{"compound": "F6 N1 O2 P1", "space_group": "#12", "system": "at 2 GPa", "method": "r²SCAN+D3(BJ)", "average volume per atom [A^3/atom]": 10.6}
{"compound": "Sr4TiRuO8 (strontium titanium ruthenium oxide)", "space_group": "#65", "method": "PBEsol+DMFT", "theoretical Eg [eV]": 0.47}
{"compound": "Sb1 Sc2 Se1", "space_group": "#166", "system": "under biaxial strain of -3.6% in the (11-20) plane, other dimensions fixed", "method": "r2SCAN", "density of states within about 0.2 eV of the Fermi energy [states/eV per atom]": 0.445, "⟨vF⟩ [10⁵ m/s]": 5.278, "elastic strain energy [meV atom⁻¹]": 37.38, "mean biaxial stress (tension positive) [GPa]": -7.946}
{"compound": "Cd1 La1 O1 P1", "space_group": "#166", "method": "PBEsol", "E_form [eV/atom]": -1.84}
{"compound": "TiCr2S6 (titanium chromium sulfide)", "space_group": "#12", "system": "uniaxially strained by +0.75% along [010]", "method": "rVV10", "average volume per atom [A^3/atom]": 18.3}
{"compound": "HfFeAs", "space_group": "P-62m", "system": "on the lattice of NbFeAs", "method": "PBEsol", "average nearest-neighbor distance [Å]": 2.457, "mean distance d_avg of the 15 nearest atoms from the Hf site [Å]": 2.884}
{"compound": "Ni-Au-Sn compound NiAuSn8", "space_group": "#21", "system": "(001) biaxial strain, ε = -1%", "method": "LAK", "density of states within about 0.2 eV of the Fermi energy [states/eV per atom]": 0.341}
{"compound": "VO (vanadium oxide)", "space_group": "#186", "expt.": "VO (Fm-3m): formation enthalpy -432 kJ/mol (298 K)", "method": "PBEsol", "E_form [eV/atom]": -1.78}